Calculated properties

clean (100) surface of TiN, surface Ti atom (bonded to 5 N, and to F of the adsorbate; 0.1 Å above the adsorbate-free surface's top heavy atom) beside reacted CF (split into C (on N and Ti) and F (on Ti)), coverage 0.86 × 10¹⁴ cm⁻² by r2SCAN ΔSCF on r2SCAN+rVV10 geometries (remark: its lab check passed, but had no case like this; other products may be lower) => Ti 2p3/2 core-level shift with respect to the substrate line 0.88 eV, Ti 2p3/2 core-level shift excluding final-state screening, relative to the same line of the substrate 0.83 eV, Ti 2p3/2 XPS shift due to final-state effects, measured from the substrate's own peak 0.05 eV